Computed values

r2SCAN+rVV10 gives the reaction Ru(C6H6)(chd) → Ru(chd)* + C6H6* (and then C6H6 leaves to the gas; Ru(C6H6)(chd) = (benzene)(1,3-cyclohexadiene)ruthenium) on bare TiN(100) slab (surface cell area 1.16 nm²) (remark: this method missed its lab check on barriers; a higher saddle may lie on the way; the adsorbed molecule has a nearly broken bond) an E$_{TS}$ − E$_{IS}$, with the adsorbed state as initial state (IS) of 0.23 eV.

r2SCAN+rVV10 gives the reaction MoF6 → MoF5* + F* at a full inhibitor layer of bis(dimethylamino)dimethylsilane (bound by SiMe2(NMe2)2 + H* → SiC4H12N* + C2H7N; 2.1 per nm²), less one molecule per cell, on non-crystalline SiO$_2$ with 4.1 surface OH groups per square nanometer (surface cell area 1.45 nm²) (remark: not checked against measurements; its electronic state is in doubt; one patch of a glass that a learned potential made; the reference layer relaxed to a lower form; the slab has a lower form) an E$_{TS}$ − E$_{IS}$, with the adsorbed state as initial state (IS) of 1.63 eV.

rev-vdW-DF2//r2SCAN+rVV10 predicts that the reaction Cl* + H* → HCl(g) (recombinative desorption) at two neighbouring top atoms (Si-Cl and Si-H) on otherwise H-terminated Si(111) (1.15 nm² supercell) (remark: r2SCAN+rVV10 missed its lab check on barriers; the saddle may be that of another motion) has a reaction barrier of 2.89 eV, a reverse activation barrier measured from the adsorbed final state of 0.03 eV and an overall activation energy, largest rise from any state to a later one, with desorption included of 3.17 eV.

rev-vdW-DF2//r2SCAN+rVV10 gives the reaction MoO2Cl2 → MoO2Cl2* (between the inhibitors) at a full inhibitor layer of ethanol (bound by EtOH → C2H5O* + ½ H2; 5.9 per nm²) on bare Mo(110) (1.54 nm² cell) (remark: not checked against measurements; the adsorbed precursor is ionized, so this holds only at about one per cell; the inhibitors move aside, over an unknown barrier; the top may be a constrained point on the way into the layer) an E$_{TS}$ − E$_{IS}$, with the adsorbed state as initial state (IS) of 0.40 eV.

HSE06-D3(BJ)//r2SCAN+rVV10 predicts that the reaction Ru(tmm)(CO)2* + H2 → RuH(CO)2(tmm·H)* (and then RuC6H8O2 leaves to the gas) on amorphous Si3N4 with 4.3 NH2 and 4.3 NH per nm², carrying the product of Ru(tmm)(CO)3 → Ru(tmm)(CO)2* + CO (surface cell area 1.16 nm²) (remark: not checked against measurements; its edge-sharing tetrahedra may be unusually reactive; one patch of a glass that a learned potential made; the slab has a lower form) has an E$_{TS}$ − E$_{IS}$, with the adsorbed state as initial state (IS) of 1.06 eV, an apparent barrier (transition state vs. separated reactants) of 0.95 eV, a ΔE$_{rxn}$ (separated reactants → adsorbed products, surface annealed) of -0.28 eV, an energy of the separated products relative to the separated reactants, with surface annealing of 0.43 eV and a desorption energy of the gaseous by-product of 0.71 eV.

r2SCAN+rVV10 predicts that the reaction Mo(cht)(CO)2* + H2 → MoH(CO)2(cht·H)* on amorphous Al2O3 with 7.2 OH per nm², carrying the product of Mo(cht)(CO)3 → Mo(cht)(CO)2* + CO (surface cell area 1.11 nm²) (remark: not checked against measurements; a higher saddle may lie on the way; one patch of a glass that a learned potential made; the slab has a lower form) has an E$_{TS}$ − E$_{IS}$, with the adsorbed state as initial state (IS) of 1.22 eV and an apparent barrier (transition state vs. separated reactants) of 1.08 eV.

rev-vdW-DF2//r2SCAN+rVV10 predicts that the reaction SiH2Cl* → SiH2* + Cl* (decomposition of an adsorbed fragment; the group's Cl moves to a surface Si atom that is three or more bonds from its site, and its Si atom bonds to a surface Ge atom that is two bonds from its site) at the two atoms of one dimer (Si-SiH2Cl and Si-Cl) on otherwise clean Si0.5Ge0.5(001)-2×1, strained to the lattice of Si (−2.0%) (2.36 nm² cell) (remark: r2SCAN+rVV10 missed its lab check on barriers; a state with two lone dangling bonds may have a lower, spin-polarized form; one random arrangement of the alloy; the reference surface relaxed to a lower form) has a reaction barrier of 0.84 eV and a reverse activation energy of 0.63 eV.

optB88-vdW//r2SCAN+rVV10 predicts that the reaction C5H9O2* + H2 → tBuCOOH + H* at a full inhibitor layer of pivalic acid (bound by tBuCOOH → C5H9O2* + ½ H2; 3.4 per nm²) on bare Cu(111) (1.48 nm² cell) (remark: r2SCAN+rVV10 missed its lab check on layers' densities and losses) has an E$_{TS}$ − E$_{IS}$, with the adsorbed state as initial state (IS) of 0.76 eV, an apparent barrier (transition state vs. separated reactants) of 0.64 eV, an E(adsorbed products) − E(separated reactants) of 0.08 eV, a reaction energy from the separated reactants to the separated products of 0.77 eV and a desorption energy of the gaseous by-product of 0.69 eV.

rev-vdW-DF2//r2SCAN+rVV10 gives the reaction Pb (adatom) + Si (top layer) → Pb (top layer) + Si (adatom) (an adatom's exchange into the top layer) on clean Si(001)-(2×1) surface, ε$_{xx}$ = ε$_{yy}$ = −3.0% (2.22 nm² supercell) (remark: not checked against measurements; a structure isn't fully relaxed) a reaction barrier of 1.37 eV and a reverse activation energy of 0.94 eV.

RPBE//r2SCAN+rVV10 gives the etch step *Ga + *OH + HF(g) → *Ga-F + H2O(g) (HF turning OH into H2O) on hydroxylated β-Ga2O3(010), with 5.8 terminal OH and 5.8 bridging OH per nm² (1.37 nm² cell) (remark: not checked against measurements) an E(TS) − E(adsorbed reactants) of 0.26 eV, an E(TS) − E(separated reactants) of -0.28 eV and an E(TS) − E(adsorbed products) of 0.37 eV.

RPBE//r2SCAN+rVV10 predicts that the reaction SiH4(g) → SiH3* + H* (dissociative adsorption; SiH3 goes to the Sb atom and H to the Si atom) at the two atoms of one dimer (bare Si and bare Sb) on unpassivated, adsorbate-free Si(001) surface, 2×1 (2.36 nm² supercell) (remark: r2SCAN+rVV10 missed its lab check on barriers; a barrierless path may exist; a lower path may exist; other bonds change too; the saddle covers only part of the step) has a surface reaction barrier from the adsorbed reactant, E$_{act}$ of 0.62 eV and an apparent activation energy (TS relative to the separated reactants) of 0.79 eV.

HSE06-D3(BJ)//r2SCAN+rVV10 predicts that the etch step (*Ge)2(*GeH)GeH + H2(g) → (*Ge)(*GeH)GeH2 + *GeH (H2 breaking the Ge-Ge back bond) on (100) germanium with a 2×1 dimer reconstruction and every dimer atom singly H-terminated (cell area 1.28 nm²) (remark: r2SCAN+rVV10 missed its lab check on barriers) has an E(TS) − E(adsorbed reactants) of 2.63 eV, an E(TS) − E(separated reactants) of 2.55 eV, a reverse activation energy of 1.80 eV and an overall forward barrier (maximum energy rise between any two states in reaction order) of 2.63 eV.

ωB97M-V//r2SCAN+rVV10 gives the reaction O-H* + HfI4 → O-HfI3* + HI on hydroxylated monoclinic ZrO2(-111), with 4.5 bridging OH per nm² (1.33 nm² cell) (remark: r2SCAN+rVV10 missed its lab check on barriers; a lower path may exist; includes a rearrangement of the surface; other bonds change too) an E$_{TS}$ − E$_{IS}$, with the adsorbed state as initial state (IS) of 1.28 eV.

HSE06-D3(BJ)//r2SCAN+rVV10 gives the reaction SiMe3(NMe2) → SiMe3* + NMe2* (dissociative adsorption) on bare ($\bar{1}$11) surface of monoclinic HfO$_2$ (1.31 nm² supercell) (remark: r2SCAN+rVV10 missed its lab check on barriers) a surface reaction barrier from the adsorbed reactant, E$_{act}$ of 0.38 eV, an apparent activation energy (TS relative to the separated reactants) of -1.11 eV, a reverse activation energy of 0.53 eV and a max(E$_j$ − E$_i$) over all states i and later states j of the reaction path of 0.38 eV.

rev-vdW-DF2//r2SCAN+rVV10 gives the ligand transfer F* + AlH(CH3)2 → H* + AlF(CH3)2, which hands H to the added Al atom (originally bonded to 5 F) on α-AlF3(01-12) with one added AlF3 unit (1.92 nm² cell) (remark: r2SCAN+rVV10 missed its lab check on barriers; a lower path may exist; no saddle was found; the barrier may be largely the molecule's release from another site) a forward activation barrier starting from the adsorbed reactant of 1.94 eV.